First-principles data

r2SCAN on r2SCAN+rVV10 geometries run on Cl-substituted 2H-MoSe2 (P63/mmc, 6.25% of the Se sublattice, 2.0×10²¹ dopants/cm³), layered bulk crystal, periodic neutral dopants, pristine r2SCAN+rVV10 cell, no SOC (remark: not checked against measurements) finished: share of the conduction band edge on Cl = 2.8 %, spin splitting of the conduction band edge (minority minus majority) = 0.049 eV